Simulation summary

Hf<sub>2</sub>Mo<sub>2</sub>V<sub>3</sub> (space group C2/m) by PBEsol+DMFT -> largest lasting moment of a d shell in the paramagnet 0.712 μB, largest instantaneous moment of a d shell 2.041 μB, mass enhancement of the quasiparticles 1.406
HfSTe (space group P3m1), two-dimensional crystal, 1-layer slab by HSE06+D3(BJ) (remark: doubtful: it includes the strain energy of another functional's geometry) -> energy of formation -1.25 eV/atom
ordered In<sub>0.5</sub>Al<sub>0.5</sub>As (space group Amm2) by DFT-PBEsol -> density of states within about 0.4 eV of the Fermi level 0.329 states/eV per atom
Ba<sub>2</sub>Pd<sub>4</sub>S<sub>7</sub>Sb (space group P1), far configuration by DFT-r2SCAN -> shortest distance between the two Sb atoms 3.245 Å
La2AsSb (space group P63/mmc), neutral La vacancy, 32-atom cell by DFT-r2SCAN -> mean outward shift of the defect site's first shell of neighbours 0.252 Å, largest shift of a host atom 0.450 Å
CaPdIn2 (space group Cmcm) by vdW-DF2 (remark: doubtful: it includes the strain energy of another functional's geometry) -> energy of formation -0.46 eV/atom
MgLa2Ir3Ga4 (space group P-4m2) by PET-OMAD-S (machine-learned potential) -> volume 19.1 Å³/atom
Ge<sub>2</sub>IrPd<sub>3</sub>Si<sub>2</sub> (space group Pm) by DFT-r2SCAN -> density of states within about 0.4 eV of the Fermi level 0.242 states/eV per atom
CaRb<sub>2</sub>S<sub>3</sub>SeZn<sub>2</sub> (space group Cm) by DFT-PBEsol (remark: doubtful) -> hole mass (harmonic mean over directions) 0.659 m_e
Al<sub>4</sub>CuPt (space group C2/m) by SG4 (remark: doubtful: it includes the strain energy of another functional's geometry) -> energy of formation -0.48 eV/atom
(110)-oriented HfInNiPt surface (space group F-43m), 4.5 Å thick film by DFT-PBEsol -> surface energy 1.51 J/m2
(10-10)-oriented SbSc<sub>2</sub>Se surface (space group R-3m), 10.2 Å thick film by DFT-PBEsol -> work function 3.75 eV
TiSn2PtSe8 (space group P1), neutral Sn-on-Se antisite (site 3 of 8), 24-atom cell, from the pure elements by rev-vdW-DF2 (remark: doubtful: it includes the strain energy of another functional's geometry) -> defect formation energy 0.39 eV
Y5Ge3 (space group P63/mcm), Li substituting for Ge, 16.7% Li by DFT-r2SCAN -> density of states within about 0.4 eV of the Fermi level 0.725 states/eV per atom
RuSi<sub>2</sub>Ti<sub>2</sub> (space group P4/mbm) by DFT-r2SCAN -> density of states within about 0.2 eV of the Fermi level 0.552 states/eV per atom
AuBa<sub>2</sub>BrO<sub>2</sub> (space group R-3m), Te atom occupying a Br lattice site, 1-in-4 replacement by DFT-PBEsol -> substitution energy 3.10 eV
Co2Al5 (space group P63/mmc), Ti substituting for Al (next to 6 Al and 6 Co), 1 in 20 by SevenNet-0 (machine-learned potential) -> substitution energy -0.08 eV
(110)-oriented AgGa<sub>2</sub>Pd<sub>8</sub> surface (space group C2/m), 11.4 Å thick film by r2SCAN+SOC -> density of states within about 0.2 eV of the Fermi level 0.452 states/eV per atom
AlMoV<sub>6</sub> (space group Pm-3), Ge atom occupying an Al lattice site, 1-in-4 replacement by r2SCAN+D3(BJ)-ATM -> density of states within about 0.4 eV of the Fermi level 0.952 states/eV per atom
Ga5P2Sb3 (space group R3m) by PET-OMAD-S (machine-learned potential) -> elastic constant C44 27.16 GPa, Poisson's ratio (Hill average) 0.278, Vickers hardness (empirical estimate) 4.542 GPa, longitudinal speed of sound in a polycrystal 4.354 km/s, transverse speed of sound in a polycrystal 2.414 km/s, elastic Debye temperature 273.9 K
(10-10)-oriented bcc vanadium surface, 11.1 Å thick film by HISS (remark: doubtful: it includes the strain energy of another functional's geometry) -> surface energy 2.74 J/m2; vs experiment: V (bcc, Im-3m): mean surface energy = 2.5 J/m²
Al<sub>3</sub>Pt<sub>4</sub>Sc (space group R-3m), neutral Sc vacancy defect, 32-atom simulation cell, with respect to the elemental phases by DFT-HSE06 (remark: doubtful: it includes the strain energy of another functional's geometry) -> defect formation energy 4.17 eV
Y2RuIn3 (space group P63/mmc), neutral In-on-Ru antisite, 36-atom cell by DFT-r2SCAN -> mean outward shift of the defect site's first shell of neighbours 0.137 Å, largest shift of a host atom 0.141 Å
Mo<sub>2</sub>O<sub>7</sub>Y<sub>2</sub> (space group I4<sub>1</sub>/amd) by HISS -> largest spin moment on one atom 1.325 μB